Calculated properties

| compound | space group | theory | remark | result |
|---|---|---|---|---|
| chalcopyrite ZnSiSb2 | - | SevenNet-0+D3(BJ) (machine-learned potential) | - | Hill shear modulus 8.44 GPa; aggregate Young's modulus Y (VRH) 24.16 GPa; C11 76.07 GPa; C12 64.23 GPa; C13 54.27 GPa; C33 55.65 GPa |
| TaNi5 | Cmmm | PET-OMat-S (machine-learned potential) | - | Hill shear modulus 90.60 GPa; aggregate Young's modulus Y (VRH) 237.0 GPa; VRH Poisson's ratio 0.308; speed of sound (longitudinal, polycrystalline) 5.418 km s⁻¹; shear sound speed (polycrystalline) 2.853 km s⁻¹; elastic-constant Debye temperature TD 417.2 K |
| Na2ZnPbSeS3 | Cm | PBEsol | - | Hill shear modulus 6.86 GPa; aggregate Young's modulus Y (VRH) 19.24 GPa; VRH Poisson's ratio 0.402; speed of sound (longitudinal, polycrystalline) 3.273 km s⁻¹; shear sound speed (polycrystalline) 1.323 km s⁻¹ |
| CsCl-type LuPd | Pm-3m | PET-OMAD-S (machine-learned potential) | - | Hill shear modulus 34.57 GPa; aggregate Young's modulus Y (VRH) 93.11 GPa; C11 144.9 GPa; C12 79.31 GPa; C44 35.80 GPa; VRH Poisson's ratio 0.347 |
| InAlGaAs2P | Cm | PET-OMAD-S (machine-learned potential) | - | Hill shear modulus 32.49 GPa; aggregate Young's modulus Y (VRH) 83.48 GPa; highest Γ-point phonon frequency of the simulation cell 368.4 cm⁻¹; energy relative to the composition-weighted average of InAl2As2P and InGa2As2P in their P3m1 forms 1.906 meV/atom; VRH Poisson's ratio 0.285; empirical Vickers hardness estimate 4.905 GPa |
| SrCaNI | R3m | PBEsol | - | Hill shear modulus 30.73 GPa; aggregate Young's modulus Y (VRH) 76.71 GPa; C11 99.93 GPa; C12 34.24 GPa; C13 24.62 GPa |
| V2Te | I4/mmm | PET-OMat-S (machine-learned potential) | - | Hill shear modulus 41.54 GPa; aggregate Young's modulus Y (VRH) 111.4 GPa; C11 199.1 GPa; C12 62.14 GPa; C13 84.18 GPa; C33 189.8 GPa |
| Nb4VW3Al4 | P2/m | MACE-MPA-0 (machine-learned potential) | - | Hill shear modulus 79.90 GPa; aggregate Young's modulus Y (VRH) 207.9 GPa; highest Γ-point phonon frequency of the simulation cell 421.4 cm⁻¹; energy relative to the composition-weighted average of NbVAl and NbWAl in their Imma forms -3.137 meV/atom; VRH Poisson's ratio 0.301; speed of sound (longitudinal, polycrystalline) 5.568 km s⁻¹ |
| K2WO2F4 | C2/m | PET-MAD-S 1.6 (machine-learned potential) | - | Hill shear modulus 15.37 GPa; aggregate Young's modulus Y (VRH) 39.88 GPa; highest Γ-point phonon frequency of the simulation cell 879.0 cm⁻¹; VRH Poisson's ratio 0.297; speed of sound (longitudinal, polycrystalline) 3.430 km s⁻¹; shear sound speed (polycrystalline) 1.842 km s⁻¹ |
| Zr3In | Pm-3n | PET-OMAD-S (machine-learned potential) | - | Hill shear modulus 31.45 GPa; aggregate Young's modulus Y (VRH) 84.92 GPa; C11 172.0 GPa; C12 55.65 GPa; C44 20.29 GPa; VRH Poisson's ratio 0.350 |
| Zr6AgAuZn4 | I4/mmm | SevenNet-l3i5 (machine-learned potential) | doubtful: it relaxed to a cell whose proportions differ from the given one's by over 8% | Hill shear modulus 24.53 GPa; aggregate Young's modulus Y (VRH) 68.48 GPa; highest Γ-point phonon frequency of the simulation cell 190.4 cm⁻¹; energy relative to the composition-weighted average of Zr3AgZn2 and Zr3AuZn2 in their P4/mmm forms -0.828 meV/atom; VRH Poisson's ratio 0.396; speed of sound (longitudinal, polycrystalline) 4.229 km s⁻¹ |
| Fe3PbSn2 | P6/mmm | MACE-MPA-0 (machine-learned potential) | not the ground state | Hill shear modulus 50.46 GPa; aggregate Young's modulus Y (VRH) 130.0 GPa; C11 167.5 GPa; C12 85.01 GPa; C13 50.77 GPa; C33 210.5 GPa |
| BeAl2TeSe3 | P1 | PBEsol | - | Hill shear modulus 28.23 GPa; aggregate Young's modulus Y (VRH) 70.25 GPa; highest Γ-point phonon frequency of the simulation cell 491.6 cm⁻¹; energy relative to the composition-weighted average of BeAl2Te4 and BeAl2Se4 in their I-4 forms 14.94 meV/atom; VRH Poisson's ratio 0.244; speed of sound (longitudinal, polycrystalline) 4.394 km s⁻¹ |
| CaPd2P2 | P4/mmm | PET-OMat-S (machine-learned potential) | - | Hill shear modulus 36.33 GPa; aggregate Young's modulus Y (VRH) 97.23 GPa; C11 153.9 GPa; C12 57.92 GPa; C13 66.64 GPa; C33 227.1 GPa |
| SrPd2Ga | R-3m | MACE-MPA-0 (machine-learned potential) | - | Hill shear modulus 22.30 GPa; aggregate Young's modulus Y (VRH) 58.26 GPa; C11 104.2 GPa; C12 47.80 GPa; C13 26.09 GPa; C33 63.96 GPa |
| Sr5CaAs4P2 | Amm2 | PBEsol | - | Hill shear modulus 27.31 GPa; aggregate Young's modulus Y (VRH) 68.44 GPa; highest Γ-point phonon frequency of the simulation cell 385.2 cm⁻¹; energy relative to the composition-weighted average of Ca3As2P and Sr3As2P in their P-62m forms 5.798 meV/atom; VRH Poisson's ratio 0.253; speed of sound (longitudinal, polycrystalline) 4.485 km s⁻¹ |
| Mg3Se2Te | Imm2 | PET-MAD-S 1.6 (machine-learned potential) | - | Hill shear modulus 15.96 GPa; aggregate Young's modulus Y (VRH) 42.64 GPa; VRH Poisson's ratio 0.336; speed of sound (longitudinal, polycrystalline) 4.319 km s⁻¹; shear sound speed (polycrystalline) 2.147 km s⁻¹; elastic-constant Debye temperature TD 234.4 K |
| Ti3C2N | I4/mmm | SevenNet-l3i5 (machine-learned potential) | - | Hill shear modulus 166.7 GPa; aggregate Young's modulus Y (VRH) 408.9 GPa; C11 477.9 GPa; C12 158.7 GPa; C13 127.4 GPa; C33 464.6 GPa |
| Y2Ga3Al3 | Pmmm | MACE-MPA-0 (machine-learned potential) | - | Hill shear modulus 49.38 GPa; aggregate Young's modulus Y (VRH) 118.5 GPa; VRH Poisson's ratio 0.200; speed of sound (longitudinal, polycrystalline) 5.128 km s⁻¹; shear sound speed (polycrystalline) 3.141 km s⁻¹; elastic-constant Debye temperature TD 384.2 K |
| CsSr2O6I | R3 | PBEsol | - | Hill shear modulus 21.19 GPa; aggregate Young's modulus Y (VRH) 56.98 GPa; C11 104.7 GPa; C12 51.50 GPa; C13 45.07 GPa; C33 70.49 GPa |
| ScGeTe3 | P-31m | PET-OMat-S+D3(BJ) (machine-learned potential) | - | Hill shear modulus 18.33 GPa; aggregate Young's modulus Y (VRH) 45.09 GPa; C11 78.47 GPa; C12 16.34 GPa; C13 11.47 GPa; C33 34.68 GPa |
| RbCsZn2P2 | P-3m1 | SevenNet-0 (machine-learned potential) | - | Hill shear modulus 15.89 GPa; aggregate Young's modulus Y (VRH) 40.63 GPa; C11 71.78 GPa; C12 32.05 GPa; C13 11.13 GPa; C33 41.21 GPa |
| CsK2YNb2O8 | P-3m1 | PBEsol | - | Hill shear modulus 26.47 GPa; aggregate Young's modulus Y (VRH) 66.11 GPa; C11 93.92 GPa; C12 31.04 GPa; C13 18.28 GPa; C33 76.21 GPa |
| BeHgS2 | P-4m2 | PET-MAD-S 1.6+D3(BJ) (machine-learned potential) | - | Hill shear modulus 32.67 GPa; aggregate Young's modulus Y (VRH) 86.07 GPa; C11 126.4 GPa; C12 36.10 GPa; C13 65.73 GPa; C33 122.5 GPa |